With r²SCAN+rVV10//rev-vdW-DF2, we obtain for the Mo(CH2CHCH2)4/O3 process for Mo, Mo(CH2CHCH2)4(g) + 8 O3(g) → Mo(s) + 12 CO2(g) + 10 H2(g) (remark: this method missed its lab check, putting depositions too far uphill) an electronic reaction energy of -61.00 eV, a reaction free energy with each gas at 1 bar (200 °C) of -70.39 eV, a reaction free energy with each gas at 1 bar (300 °C) of -72.05 eV and a reaction free energy with each gas at 1 bar (400 °C) of -73.71 eV.
With optB88-vdW//rev-vdW-DF2, we obtain for the Rh deposition reaction Rh(CH2CHCH2)3 (g) + 51/2 O3 (g) → Rh (s) + 9 CO2 (g) + 51/2 O2 (g) + 15/2 H2O (g) (remark: this method missed its lab check, putting depositions too far uphill) an electronic reaction energy of -89.11 eV, a reaction free energy with each gas at 1 bar (200 °C) of -99.29 eV, a reaction free energy with each gas at 1 bar (300 °C) of -101.52 eV and a reaction free energy with each gas at 1 bar (400 °C) of -103.69 eV.
Calculations on the reaction Ru(C6H6)(tmm)(g) + 4 CH3CH2OH(g) → Ru(s) + 4 CH3CHO(g) + 5 C2H4(g) (tmm: trimethylenemethane) with RPBE//rev-vdW-DF2 (remark: this method missed its lab check, putting depositions too far uphill) yield an electronic reaction energy of 1.83 eV, a reaction free energy with each gas at 1 bar (200 °C) of -2.14 eV, a reaction free energy with each gas at 1 bar (300 °C) of -2.84 eV and a reaction free energy with each gas at 1 bar (400 °C) of -3.54 eV.